Simulation summary

- amorphous indium gallium zinc oxide with an atomic ratio of In:Ga:Zn = 3:1:2, In atom (with a share of the trapped electrons; neighbours O at 2.17, 2.18, 2.19 and 2.20 Å; H at 2.41 Å; nearest metal Ga at 2.71 Å; 2.07 Å from the defect) at an O vacancy with one H 2.3 Å away (charge -1; as H on metal; the missing O was bonded to 3 In and 1 Ga; the metals nearest to the vacant site are Ga at 1.8 Å, In at 2.1 Å, In at 2.3 Å, In at 2.7 Å and Zn at 3.0 Å): r²SCAN (remark: a learned potential made the glass; the structure isn't a minimum in HSE06; it may ionize in a larger cell; metals trap two of the electrons, and in HSE06 such forms are almost never as stable as charge +1) change in s-orbital occupation in the atomic sphere relative to the same atom in the defect-free structure 0.10
- amorphous indium gallium zinc oxide with an atomic ratio of In:Ga:Zn = 5:1:3, In atom (with a share of the trapped electrons; neighbours O at 2.09, 2.09, 2.29 and 2.30 Å; nearest metal In at 2.84 Å; 2.01 Å from the defect) at an O vacancy holding one H (charge -1; as H on metal; the missing O was bonded to 2 In and 2 Zn; nearest metals In at 1.6 Å, In at 2.0 Å, Zn at 2.1 Å, Zn at 3.2 Å and Zn at 3.5 Å): r²SCAN (remark: a learned potential made the glass; metals trap two of the electrons, and in HSE06 such forms are almost never as stable as charge +1) change in s-orbital occupation in the atomic sphere relative to the same atom in the defect-free structure 0.12
- amorphous In-Zn oxide (In:Zn = 1:3), Zn atom (with a share of the trapped electrons; neighbours O at 1.96, 2.01 and 2.01 Å; nearest metal Zn at 2.80 Å; 1.48 Å from the defect) at an O vacancy (charge 0; the missing O was bonded to 1 In and 3 Zn; nearest metals Zn at 1.5 Å, Zn at 1.5 Å, In at 2.1 Å, Zn at 2.5 Å and Zn at 3.0 Å): r²SCAN (remark: a learned potential made the glass; it may ionize in a larger cell) change in s-orbital occupation in the atomic sphere relative to the same atom in the defect-free structure 0.04
- amorphous In-Zn-O with In:Zn = 5:1, In atom (with a share of the trapped electrons; neighbours O at 2.16, 2.20, 2.21 and 2.22 Å; nearest metal In at 2.88 Å; 1.73 Å from the defect) at an O vacancy (charge 0; the missing O was bonded to 3 In; nearest metals In at 1.6 Å, In at 1.7 Å, In at 2.0 Å and In at 3.8 Å): r²SCAN (remark: a learned potential made the glass) change in s-orbital occupation in the atomic sphere relative to the same atom in the defect-free structure 0.07
- amorphous In-Ga-O with In:Ga = 1:1, In atom (with a share of the trapped electrons; neighbours O at 2.08, 2.23, 2.29 and 2.34 Å; nearest metal In at 2.87 Å; 2.04 Å from the defect) at an O vacancy holding one H (charge -1; as H on metal; the missing O was bonded to 4 In; nearest metals In at 2.0 Å, In at 2.1 Å, In at 2.3 Å, In at 2.4 Å and In at 3.8 Å): r²SCAN (remark: a learned potential made the glass; it may ionize in a larger cell; metals trap two of the electrons, and in HSE06 such forms are almost never as stable as charge +1) change in s-orbital occupation in the atomic sphere relative to the same atom in the defect-free structure 0.15
- amorphous indium gallium zinc oxide with an atomic ratio of In:Ga:Zn = 2:3:1, In atom (with a share of the trapped electrons; neighbours O at 2.16, 2.19 and 2.28 Å; nearest metal In at 2.95 Å; 2.47 Å from the defect) at interstitial H (charge -1; as a hydroxyl; nearest metals Zn at 2.4 Å, In at 2.5 Å, In at 2.5 Å, Ga at 2.7 Å and Ga at 2.7 Å): r²SCAN (remark: a learned potential made the glass; metals trap two of the electrons, and in HSE06 such forms are almost never as stable as charge +1) change in s-orbital occupation in the atomic sphere relative to the same atom in the defect-free structure 0.26
- amorphous Ga-Zn-O with Ga:Zn = 2:1, Ga atom (with a share of the trapped electrons; neighbours O at 1.88, 1.89, 2.17 and 2.28 Å; nearest metal Zn at 2.30 Å; 2.79 Å from the defect) at an O vacancy holding one H (charge -1; as H on metal; the missing O was bonded to 3 Ga; nearest metals Ga at 1.5 Å, Ga at 2.0 Å, Zn at 2.7 Å, Ga at 2.8 Å and Zn at 3.4 Å): r²SCAN (remark: a learned potential made the glass; metals trap two of the electrons) change in s-orbital occupation in the atomic sphere relative to the same atom in the defect-free structure 0.12
- amorphous InGaZnO$_{4}$ (a-InGaZnO$_{4}$), Zn atom (with a share of the trapped electrons; neighbours O at 2.00, 2.11 and 2.12 Å; nearest metal Zn at 2.53 Å; 1.54 Å from the defect) at an O vacancy with one H 3.5 Å away (charge -1; as H on metal; the missing O was bonded to 3 In and 1 Zn; the metals nearest to the vacant site are Zn at 1.5 Å, Zn at 1.7 Å, Zn at 1.8 Å, Zn at 2.4 Å and Zn at 3.2 Å): r²SCAN (remark: a learned potential made the glass; metals trap two of the electrons, and in HSE06 such forms are almost never as stable as charge +1; includes a lasting rearrangement of the glass) change in s-orbital occupation in the atomic sphere relative to the same atom in the defect-free structure 0.06
- amorphous indium gallium zinc oxide with an atomic ratio of In:Ga:Zn = 3:2:1, In atom (with a share of the trapped electrons; neighbours O at 2.11, 2.18, 2.21 and 2.37 Å; nearest metal In at 2.88 Å; 5.15 Å from the defect) at interstitial H (charge -1; as a hydroxyl; nearest metals Zn at 2.4 Å, Zn at 2.6 Å, Ga at 2.7 Å, In at 2.7 Å and In at 3.0 Å): r²SCAN (remark: a learned potential made the glass; metals trap two of the electrons, and in HSE06 such forms are almost never as stable as charge +1; includes a lasting rearrangement of the glass) change in s-orbital occupation in the atomic sphere relative to the same atom in the defect-free structure 0.09
- amorphous In-Ga-Zn oxide (In:Ga:Zn = 2:1:1), In atom (with a share of the trapped electrons; neighbours O at 2.20, 2.20, 2.25, 2.29 and 2.37 Å; nearest metal In at 2.78 Å; 3.38 Å from the defect) at interstitial H (charge -1; as a hydroxyl; nearest metals In at 2.4 Å, Ga at 2.5 Å, In at 2.8 Å, In at 2.8 Å and In at 3.2 Å): r²SCAN (remark: a learned potential made the glass; it may ionize in a larger cell; metals trap two of the electrons, and in HSE06 such forms are almost never as stable as charge +1; includes a lasting rearrangement of the glass) change in s-orbital occupation in the atomic sphere relative to the same atom in the defect-free structure 0.11
- amorphous indium gallium zinc oxide with an atomic ratio of In:Ga:Zn = 5:1:6, Ga atom (with a share of the trapped electrons; neighbours O at 1.91, 1.93 and 1.98 Å; nearest metal Zn at 2.42 Å; 1.71 Å from the defect) at an O vacancy with one H 2.0 Å away (charge -1; as H on metal; the missing O was bonded to 1 In, 1 Ga and 1 Zn; the metals nearest to the vacant site are Zn at 1.6 Å, Ga at 1.7 Å, In at 2.3 Å, Zn at 3.4 Å and In at 3.4 Å): r²SCAN (remark: a learned potential made the glass; it may ionize in a larger cell; metals trap two of the electrons, and in HSE06 such forms are almost never as stable as charge +1) change in s-orbital occupation in the atomic sphere relative to the same atom in the defect-free structure 0.13
- amorphous indium gallium zinc oxide with an atomic ratio of In:Ga:Zn = 1:3:6, Ga atom (with a share of the trapped electrons; neighbours O at 1.89, 1.93 and 1.94 Å; nearest metal Zn at 2.36 Å; 2.61 Å from the defect) at interstitial H (charge -1; as a hydroxyl; nearest metals Zn at 2.4 Å, Ga at 2.4 Å, Ga at 2.6 Å, Ga at 2.8 Å and Zn at 3.1 Å): r²SCAN (remark: a learned potential made the glass; metals trap two of the electrons, and in HSE06 such forms are almost never as stable as charge +1) change in s-orbital occupation in the atomic sphere relative to the same atom in the defect-free structure 0.15